Fm-3m TbAs(100) on P63/mmc AuSn(10-11) by r2SCAN+rVV10 => work of separation 1.21 J/m², shortest distance across 2.46 Å, contact potential -0.601 eV
Fm-3m TiN(100) on Fd-3m Ge(100) by r2SCAN+rVV10 (remark: this method failed a lab check: work of separation) => work of separation 1.15 J/m²
cubic TiN (100)/orthorhombic SrSi6N8 (100) by r2SCAN+rVV10 with HSE06 band edges (remark: this method failed a lab check: a barrier's change between two metals on one substrate) => electron barrier 1.93 eV, hole barrier 2.51 eV
film of cubic PbTiO3 (100) on monoclinic Ba2ZnO3 (001) by r2SCAN+rVV10 => work of separation 1.79 J/m², shortest distance across 1.84 Å, interface dipole 1.56 eV
GeI2 on PtSSe by r2SCAN+rVV10 with HSE06 band edges (remark: this method failed a lab check: barrier for holes) => hole barrier from the lower sheet into the upper 0.280 eV
Pm-3m SrZrO3(100) on Pm-3m KMgF3(100) by r2SCAN+rVV10 => work of separation 2.10 J/m², shortest distance across 1.96 Å, interface dipole -0.499 eV
P63mc ZnO(11-20) on P-4m2 AlInP2(112) [zincblende (110)] by r2SCAN+rVV10 => work of separation 1.20 J/m², shortest distance across 1.68 Å, interface dipole 0.0161 eV
film of monazite NdPO4 (010) on fluorite CaF2 (111) by r2SCAN+rVV10 => work of separation 0.668 J/m², shortest distance across 2.28 Å, interface dipole 0.661 eV
GaAs/In0.5625Al0.0625Ga0.375As0.625P0.375 on GaAs(001) by HSE06 + spin-orbit coupling => electron barrier from the first layer into the second -0.171 eV, hole barrier from the first layer into the second 0.0319 eV, calculated first layer's gap 1.30 eV, calculated second layer's gap 1.17 eV
film of hexagonal Mo2GaC (0001) on orthorhombic Si2N2O (110) by r2SCAN+rVV10 => shortest distance across 2.10 Å, interface dipole -0.0700 eV
orthorhombic Ti5Si2Sb2 (space group Cmce) by r2SCAN+rVV10 => energy given off on taking up solid Mg 0.45 eV per Mg atom, mass that the first step takes up as Mg 4.5 %
film of tetragonal MoSi2 (001) on PuBr3-type DyCl3 (001) by r2SCAN+rVV10 (remark: this method failed a lab check: work of separation) => work of separation 0.236 J/m²